Simulation summary

Within DFT-r2SCAN, Hf on Y's site next to Si on Y's site in cubic Y2O3 (space group Ia-3) (charge -1, C1 symmetry) is found to have a mean distance from Si to 2 O neighbours (for the defect's Si) of 1.714 Å and a net spin moment of 1 μB.